First-principles data

- FeTi5Zn4 in #123: r²SCAN unscreened free-carrier plasma energy ħω_p 2.93 eV, lowest principal unscreened plasma frequency 1.35 eV, lowest volume plasmon energy Ep 14.83 eV, absorptance averaged over the solar spectrum in the opaque limit 45 %, T_vis of a 10 nm film 23 %, spectral width of the indefinite-permittivity range 0.00 eV
- Y2ZrZn6 in P6/mmm: r²SCAN unscreened free-carrier plasma energy ħω_p 4.33 eV, lowest principal unscreened plasma frequency 3.53 eV, lowest volume plasmon energy Ep 14.01 eV, negative of the ratio of the real to the imaginary part of the permittivity at 633 nm 0.41, absorptance averaged over the solar spectrum in the opaque limit 43 %, T_vis of a 10 nm film 39 %
- AlCoGa2 in #63: r²SCAN unscreened free-carrier plasma energy ħω_p 3.57 eV, lowest principal unscreened plasma frequency 3.48 eV, lowest volume plasmon energy Ep 16.45 eV, absorptance averaged over the solar spectrum in the opaque limit 45 %, T_vis of a 10 nm film 15 %, spectral width of the indefinite-permittivity range 0.00 eV
- Ba5I4Sn in #87: r2SCAN+rVV10 unscreened free-carrier plasma energy ħω_p 2.82 eV, lowest principal unscreened plasma frequency 2.65 eV, lowest volume plasmon energy Ep 10.14 eV, absorptance averaged over the solar spectrum in the opaque limit 69 %, T_vis of a 10 nm film 66 %, spectral width of the indefinite-permittivity range 0.00 eV